Computed values

formula  symmetry  case  theory  remark  result
orthorhombic aluminium tetraoxycarbide (Al4CO4)  Cmc21  niobium dopant on an aluminum site (NbAl) (site 3 of 3), 6.25% Nb substitution  r2SCAN meta-GGA  -  M_tot per cell 2 μ_B
scheelite-type lutetium vanadate  -  lanthanum dopant on a vanadium site (La(V)), 12.5% La substitution  DFT (PBEsol)  -  M_tot per cell 2 μ_B
B1 lead monoselenide  -  tellurium dopant on a lead site (TePb), substitution level 1/16  TM  doubtful  M_tot per cell 0.250 μ_B; largest atomic spin magnetic moment 0.085 μ_B
Ba2LaRuO6  R-3  As substituting for O, 1 in 18  HSE06 hybrid DFT  not the ground state  M_tot per cell 8 μ_B; largest atomic spin magnetic moment 1.856 μ_B
tetragonal BaSr2AlO4F  I4/mcm  indium dopant on a strontium site (InSr), substitution level 1/8  DFT (PBEsol)  -  M_tot per cell 1 μ_B; largest atomic spin magnetic moment 0.223 μ_B
tetragonal Sr2Mn2OSe2F2  I4/mmm  bismuth dopant on a selenium site (BiSe), substitution level 1/8  SOGGA  doubtful  M_tot per cell 0.079 μ_B; largest atomic spin magnetic moment 4.104 μ_B
orthorhombic potassium metaniobate (KNbO3)  Amm2  tin dopant on a niobium site (SnNb), substitution level 1/8  AM05  doubtful  M_tot per cell 0.358 μ_B; largest atomic spin magnetic moment 0.023 μ_B
monoclinic CdGa4Bi4S  Cm  neutral vacancy on the bismuth sublattice (VBi) (site 3 of 4), periodic cell with 30 atoms  DFT-LDA  doubtful  M_tot per cell 0.005 μ_B; largest atomic spin magnetic moment 0.001 μ_B
rhombohedral Ca4IrO6  R-3c  antimony dopant on a calcium site (SbCa) (8-fold site), substitution level 1/16  r2SCAN meta-GGA  -  M_tot per cell 3 μ_B; largest atomic spin magnetic moment 0.462 μ_B
tetragonal Cr4NiGaS8  I-4m2  neutral vacancy on the sulfur sublattice (VS) (next to 3 Cr and 1 Ga), periodic cell with 28 atoms  r2SCAN+rVV10  -  M_tot per cell 26 μ_B; largest atomic spin magnetic moment 2.951 μ_B
monoclinic gallium sesquiselenide  -  carbon dopant on a gallium site (CGa) (site 2 of 2), substitution level 1/12  r2SCAN meta-GGA  -  M_tot per cell 1 μ_B; largest atomic spin magnetic moment 0.496 μ_B
trigonal ordered Sc0.375In0.25Al0.375N  P3m1  neutral vacancy on the indium sublattice (VIn) (site 1 of 2), periodic cell with 48 atoms  DFT (PBEsol)  doubtful: the moment doesn't fit the electron count, so bands are partly filled on this k-mesh  M_tot per cell 2.816 μ_B; largest atomic spin magnetic moment 0.635 μ_B
In3Ga4P4As3  R3m  Sn substituting for P (next to 4 In), 1 in 12  TASK  doubtful: the moment doesn't fit the electron count, so bands are partly filled on this k-mesh  M_tot per cell 0.556 μ_B; largest atomic spin magnetic moment 0.123 μ_B
Ba3SiO5  I4/mcm  Re substituting for Si, 1 in 4  DFT (PBEsol)  -  M_tot per cell 1 μ_B; largest atomic spin magnetic moment 0.345 μ_B
zircon scandium orthovanadate  -  zinc dopant on a vanadium site (Zn(V)), substitution level 1/6  PBEsol+SOC  -  M_tot per cell 2.998 μ_B; largest atomic spin magnetic moment 0.474 μ_B; magnitude of the largest atomic orbital magnetic moment 0.010 μ_B
monoclinic SnZrBr6  C2/m  indium dopant on a tin site (InSn), substitution level 1/4  r2SCAN+D3(BJ)  -  M_tot per cell 1 μ_B; largest atomic spin magnetic moment 0.308 μ_B
rhombohedral KScS2  R-3m  arsenic dopant on a sulfur site (AsS), substitution level 1/14  GAM  -  M_tot per cell 1 μ_B; largest atomic spin magnetic moment 0.296 μ_B
Co3CdN  Pm-3m  C substituting for N, 1 in 7  HSE06 hybrid DFT  doubtful: the cells may be in different spin or electronic states, so their differences needn't come from the stated change  M_tot per cell 32.19 μ_B; largest atomic spin magnetic moment 1.861 μ_B
rhombohedral ordered TiPtGe0.6Si0.4  R3m  gold dopant on a platinum site (AuPt) (site 2 of 5), 20% Au substitution  DFT (PBEsol)  doubtful: the moment doesn't fit the electron count, so bands are partly filled on this k-mesh  M_tot per cell 0.706 μ_B; largest atomic spin magnetic moment 0.479 μ_B
orthorhombic Sr2CuF6  Cmce  gold dopant on a copper site (AuCu), substitution level 1/4  r2SCAN meta-GGA  doubtful  M_tot per cell 0.000 μ_B; largest atomic spin magnetic moment 0.773 μ_B
CsHgAlF6  P312  neutral H interstitial, 27-atom cell  r2SCAN meta-GGA  -  M_tot per cell 1 μ_B; largest atomic spin magnetic moment 0.310 μ_B
MoTlOCl4  -  nitrogen dopant on an oxygen site (NO) in a sheet, substitution level 1/4  DFT (PBEsol)  -  M_tot per cell 3 μ_B; largest atomic spin magnetic moment 0.432 μ_B
orthorhombic ordered Ba0.25Sr0.75S  Cmmm  neutral vacancy on the sulfur sublattice (VS) (next to 2 Ba and 4 Sr), periodic cell with 48 atoms  r2SCAN+D3(BJ)-ATM  doubtful: the moment doesn't fit the electron count, so bands are partly filled on this k-mesh  M_tot per cell 0.750 μ_B; largest atomic spin magnetic moment 0.020 μ_B
rhombohedral SnSb2Te4  R-3m  tantalum dopant on a tin site (TaSn), substitution level 1/4  PBEsol+SOC  doubtful: the moment doesn't fit the electron count, so bands are partly filled on this k-mesh  M_tot per cell 1.935 μ_B; largest atomic spin magnetic moment 0.955 μ_B; magnitude of the largest atomic orbital magnetic moment 0.403 μ_B
tetragonal Li8N2Te  I41md  phosphorus dopant on a tellurium site (PTe), substitution level 1/4  r2SCAN meta-GGA  -  M_tot per cell 0.975 μ_B; largest atomic spin magnetic moment 0.143 μ_B
Sr2MnGe2OS6  P-421m  Cl substituting for O, 1 in 4  r2SCAN meta-GGA  not the ground state  M_tot per cell 19 μ_B; largest atomic spin magnetic moment 4.278 μ_B
monoclinic ordered In0.2Ga0.8N  Cm  neutral vacancy on the gallium sublattice (VGa) (site 1 of 4), periodic cell with 30 atoms  PBEsol+D3(BJ)  -  M_tot per cell 2.998 μ_B; largest atomic spin magnetic moment 0.249 μ_B
MgMnHfSe4  Imma  neutral Hf vacancy, 28-atom cell  HISS  -  M_tot per cell 0.564 μ_B; largest atomic spin magnetic moment 4.299 μ_B
thortveitite-type scandium digermanate  C2/m  iridium dopant on a germanium site (IrGe), substitution level 1/6  r2SCAN meta-GGA  -  M_tot per cell 1 μ_B; largest atomic spin magnetic moment 0.463 μ_B
CuRhF6  P-31c  neutral Cu interstitial, 48-atom cell  DFT (PBEsol)  -  M_tot per cell 11 μ_B; largest atomic spin magnetic moment 0.780 μ_B
GaAl3N4  P-4m2  neutral Al vacancy (site 2 of 2), 32-atom cell  r2SCAN+rVV10  -  M_tot per cell 1 μ_B; largest atomic spin magnetic moment 0.391 μ_B
YMn3Al4O12  Im-3  Zn substituting for Mn, 1 in 6  r2SCAN meta-GGA  not the ground state; doubtful  M_tot per cell 19 μ_B